1. Mg3ZnS4 (space group P-43m, no. 215): PET-OMat-S (machine-learned potential) heat of formation -1.26 eV per atom
2. Sc2In2AlN5 (space group C2/m, no. 12): MACE-MPA-0 (machine-learned potential) heat of formation -0.85 eV per atom
3. pyrochlore Bi2Sn2O7 (space group Fd-3m): rSCAN (remark: doubtful: it includes the strain energy of another functional's geometry) heat of formation -1.70 eV per atom
4. Pt6SiGe2 (space group P-6, no. 174): DFT-r2SCAN heat of formation -0.45 eV per atom
5. Ce2NAs (space group R-3m, no. 166): DFT-PBEsol heat of formation -1.33 eV per atom
6. SnSi5C6 (space group P3m1, no. 156): SevenNet-l3i5+D3(BJ) (machine-learned potential) heat of formation -0.05 eV per atom
7. Li2TaNbO6 (space group R3, no. 146): RPBE (remark: doubtful: it includes the strain energy of another functional's geometry) heat of formation -2.50 eV per atom
8. SnSi2S5O (space group P1, no. 1): DFT-PBEsol heat of formation -0.81 eV per atom